Calculated properties

bare bixbyite In2O3(111), surface In atom (bonded to 5 O, and to O of the adsorbate; 0.9 Å below the adsorbate-free surface's top heavy atom) beside intact adsorbed EtOH, coverage 0.56 per nm² by r2SCAN ΔSCF on r2SCAN+rVV10 geometries → In 3d5/2 relative binding energy (substrate line set to zero) -0.08 eV, In 3d5/2 core-level shift excluding final-state screening, relative to the same line of the substrate -0.21 eV, final-state relaxation term in BE(In 3d5/2) − BE(substrate In 3d5/2) 0.13 eV
pristine InP(110), surface In atom (bonded to 3 P, and to O of the adsorbate; 0.5 Å below the adsorbate-free surface's top heavy atom) beside intact adsorbed RuO4, surface concentration Γ = 0.68 nm⁻² by PBEsol ΔSCF on r2SCAN+rVV10 geometries (remark: its lab check passed, but had no case like this; partly dissociated, with a bond stretched by over 18%; at best metastable, as a reacted form is lower) → In 3d5/2 relative binding energy (substrate line set to zero) 0.17 eV